DFT results

r2SCAN+SOC predicts that TiCu$_{4}$ZnAl$_{2}$ (P4/mmm, no. 123) has a ΔE$_{f}$ of -0.2 eV/atom.

MACE-MPA-0 (machine-learned potential) gives Cs$_{3}$Li$_{3}$Sb$_{2}$ (R$\bar{3}$m, no. 166) a ΔE$_{f}$ of -0.5 eV/atom.

DFT-HSE06 predicts that InGa2P2Sb (Imm2) has a ΔE$_{f}$ of -0.3 eV/atom.

optB88-vdW gives MgHgS2 (Cm) a ΔE$_{f}$ of -1.0 eV/atom.

DFT-PBEsol predicts that Hg$_{2}$ZnSeTe$_{2}$ (Imm2, no. 44) has a ΔE$_{f}$ of -0.3 eV/atom.

optB88-vdW gives Li$_{3}$Te$_{2}$ (P4mm, no. 99) a ΔE$_{f}$ of -0.8 eV/atom.

DFT-HSE06 predicts that CsKRb2Mg4As4 (I4mm) has a ΔE$_{f}$ of -0.8 eV/atom.

SevenNet-l3i5 (machine-learned potential) predicts that CaMgIn$_{2}$ (Fm$\bar{3}$m, no. 225) has a ΔE$_{f}$ of -0.3 eV/atom.

DFT-HSE06 gives Ti5Au (Cmmm) a ΔE$_{f}$ of -0.1 eV/atom.

PET-OMAD-S+D3(BJ) (machine-learned potential) predicts that CdMgZn$_{3}$S$_{2}$Te$_{3}$ (Cm, no. 8) has a ΔE$_{f}$ of -0.6 eV/atom.

DFT-r2SCAN gives In2GaAlAs4 (I-42m) a ΔE$_{f}$ of -0.5 eV/atom.

SevenNet-l3i5 (machine-learned potential) predicts that Pt$_{2}$Ge (P6$_{3}$/mmc, no. 194) (remark: doubtful: it relaxed to a cell whose proportions differ from the given one's by over 8%) has a ΔE$_{f}$ of -0.3 eV/atom.

MS-B86bl gives HfSnS$_{2}$Se$_{2}$ (C2/m, no. 12) (remark: doubtful: it includes the strain energy of another functional's geometry) a ΔE$_{f}$ of -0.8 eV/atom.

DFT (LDA) predicts that Au7Ga (Fm-3m) (remark: doubtful: it includes the strain energy of another functional's geometry) has a ΔE$_{f}$ of 0.0 eV/atom.

SCAN gives MgCu$_{2}$SiSeTe$_{3}$ (Cm, no. 8) (remark: doubtful: it includes the strain energy of another functional's geometry) a ΔE$_{f}$ of -0.4 eV/atom.

HSE06+D3(BJ) gives Sr$_{2}$H$_{4}$Se$_{3}$S (Cm, no. 8) a ΔE$_{f}$ of -0.9 eV/atom.

PET-OMat-S (machine-learned potential) gives CaScB$_{4}$ (P6/mmm, no. 191) a ΔE$_{f}$ of -0.5 eV/atom.

DFT-r2SCAN predicts that Ba$_{2}$CdSeO$_{6}$ (Fm$\bar{3}$m, no. 225) has a ΔE$_{f}$ of -2.0 eV/atom.

OFR2 gives In$_{6}$N$_{3}$PAs$_{2}$ (P31m, no. 157) (remark: doubtful: it includes the strain energy of another functional's geometry) a ΔE$_{f}$ of 0.0 eV/atom.

r2SCAN-L gives B$_{5}$N$_{4}$P (Imm2, no. 44) (remark: doubtful: it includes the strain energy of another functional's geometry) a ΔE$_{f}$ of -0.8 eV/atom.

MACE-MPA-0 (machine-learned potential) gives NbIr$_{2}$Ga (I4/mmm, no. 139) a ΔE$_{f}$ of -0.5 eV/atom.

PET-OMat-S (machine-learned potential) gives RuCu$_{2}$Al (F$\bar{4}$3m, no. 216) a ΔE$_{f}$ of -0.2 eV/atom.

SevenNet-l3i5 (machine-learned potential) gives Mg$_{2}$ZnCdPt$_{2}$O$_{8}$ (Imm2, no. 44) a ΔE$_{f}$ of -1.4 eV/atom.

DFT-PBEsol predicts that HfZrIr$_{2}$As$_{2}$ (P$\bar{4}$m2, no. 115) has a ΔE$_{f}$ of -0.9 eV/atom.